First-principles data

We ran r²SCAN on Zr substituting for La in SrLaNiO4 (Cmcm) (1 in 4) (remark: doubtful) and found that its substitution energy is -0.82 eV.